PdPb (space group Pnma), spin-orbit: if heavy / Eliashberg theory (on r2SCAN's linear response, with PBEsol's spin-orbit correction) / clean-limit coherence length (r2SCAN, with any SOC correction): 1619 nm / λ⟨ω²⟩: 38 meV²
BaSrBiZnO6 (space group F-43m, No. 216) / r2SCAN / atomic volume: 13.8 Å³/atom
Ti4N5 (space group I4/m) / r2SCAN / spectral width of the transparent region above the lowest plasmon frequency: 0.00 eV / width of the spectral range with hyperbolic behavior: 0.00 eV / C*ab: 6 / CIE L*: 69 / a* value: -2 / b*: 6
ThOsSb3 (space group Pbcm, No. 57) / revTPSS / net spin moment: 0.00 μB/atom
Ti2InB2 (space group P-6m2, No. 187) / r2SCAN / bulk resistivity at room temperature: 14.1 micro-ohm cm
Y4BiPdTe3 (space group R3m, No. 160) / r2SCAN+rVV10 / atomic volume: 28.0 Å³/atom
MgPtIn (space group F-43m, No. 216) / r2SCAN / width of the spectral range with hyperbolic behavior: 0.00 eV / C*ab: 12 / CIE L*: 90 / a* value: 0.00 / b*: 12 / minimum ħω_p over polarizations: 7.21 eV
Ta2VMn3 (space group P-3m1, No. 164) / r2SCAN / elastic shear modulus: 126 GPa / Young's modulus: 323 GPa
NbN (space group P-62m, No. 189) / r2SCAN / density ρ: 7.75 g/cm³ / energy relative to competing phases: -103 meV per atom / cohesive energy of the solid: 6.95 eV per atom / DOS at EF: 0.12 per eV per atom [measured: NbN (NaCl type, Fm-3m): cohesive energy 7.405 eV per atom; NbN (phase not stated): density 8470 kg/m³]
Mg4V2O9(10-14) surface (space group P-3c1, No. 165) / r2SCAN / E_surf: 0.94 J m⁻²
ordered Ba0.5Ca0.5Ga2 (space group P6/mmm, No. 191) / r2SCAN / density ρ: 4.93 g/cm³ / energy relative to competing phases: 13 meV per atom / cohesive energy of the solid: 3.16 eV per atom / DOS at EF: 0.47 per eV per atom
Si4TeS2 (space group Pmn21, No. 31), temperature: 900, bands: hse06, carriers: holes, doping: 19 / strained cells' levels (r2SCAN, without spin-orbit coupling) / valence-band deformation potential: 2.7 eV
Hg3Te2I2(001) surface (space group C2, No. 5) / r2SCAN+rVV10 / E_surf: 0.22 J m⁻²
NiIrSi(112) surface (space group Pnma, No. 62), spin-restricted / r2SCAN / E_surf: 2.07 J m⁻²
InHfTaO6 (space group P42nm) / DD-r2SCANH with spin-orbit coupling / computed band gap Eg: 5.37 eV
ZnBeTe2 (space group Pca21, No. 29) / MPB, on r2SCAN with the gap of HSE06 / minimum center-to-center spacing of two waveguides at a wavelength of 633 nm: 599 nm
Te2O5 (space group P21212, No. 18), temperature: 300 / HSE06 / largest eigenvalue of the κl tensor at 300 K (HSE06 + BTE): 8.27 W/(m·K) / directionally averaged lattice thermal conductivity κL of the isotopically pure crystal at 300 K from the HSE06 phonon BTE: 5.40 W/(m·K) / relative weight of the four-phonon channel in the scattering of phonons that carry heat, from HSE06-based Boltzmann transport at 300 K: 10.0 % / mean free path above which phonons carry half of the heat at 300 K (Boltzmann transport, HSE06): 30.9 nm / lattice thermal conductivity along the a axis at 300 K from the Boltzmann transport equation with HSE06: 2.31 W/(m·K) / HSE06-BTE κl ∥ b at 300 K: 8.27 W/(m·K)
2H-CuScO2 (space group P63/mmc), element: Cu / r2SCAN+U / electric field gradient Vzz at the Cu site: -10.73 10²¹ V/m² / EFG asymmetry parameter η at Cu: 0.00 / CQ(⁶³Cu): 57.07 MHz / zero-field ⁶³Cu NQR line frequency: 28.54 MHz
MgZn2N2 (space group P-3m1, No. 164) / r2SCAN / elastic shear modulus: 66 GPa / Young's modulus: 172 GPa
AlSiS (space group R-3m, No. 166), orbitals: Al S Si / r2SCAN+D4 / Si p contribution to the monolayer valence band maximum: 95 % / Al s-orbital character of the CBM in the freestanding monolayer: 2 % / Al p-orbital character of the CBM in the freestanding monolayer: 53 % / S s-orbital character of the CBM in the freestanding monolayer: 7 % / S p-orbital character of the CBM in the freestanding monolayer: 9 % / Si s-orbital character of the CBM in the freestanding monolayer: 11 %
CuCo2O4 (space group I41/amd) / r2SCAN / atomic volume: 9.2 Å³/atom
ScMn2 (space group Cmcm) / r2SCAN / net spin moment: 0.00 μB/atom
Ho4In2O9 (space group Cmc21, No. 36) / the free ion's multiplets / effective magnetic moment of the free f ion at 300 K: 10.5 Bohr magnetons
ZnMoN2 (space group P63/mmc, No. 194) / r2SCAN / enthalpy of formation: -0.42 eV per atom
MgBe3Te4 (space group P-43m, No. 215) / r2SCAN+rVV10 / elastic shear modulus: 28 GPa / Young's modulus: 73 GPa
GaZr2NbO8 (space group I-42m) / r2SCAN / εs: 33.0
LuY(BO3)2 (space group P-1, No. 2) / r2SCAN0 / high-frequency dielectric constant: 2.98 / lowest optical phonon frequency at Γ: -63 cm-1 / frequency of the highest optical mode at the Γ point (LO–TO splitting included): 1451 cm-1
Cs4BiSb3(021) surface (space group P21, No. 4) / r2SCAN / E_surf: 0.16 J m⁻²
CaCd2(O2)3 (space group Pbca) / r2SCAN0 / εs: 8.6
Ba2CuWO6 (space group C2/m, No. 12) / r2SCAN+U / enthalpy of formation: -2.47 eV per atom
BeGeP2(110) surface (space group Pna21, No. 33) / r2SCAN (remark: may be polar) / E_surf: 1.04 J m⁻²
OsPtAl2(111) surface (space group P4/mmm, No. 123) / r2SCAN / vacuum work function: 4.97 eV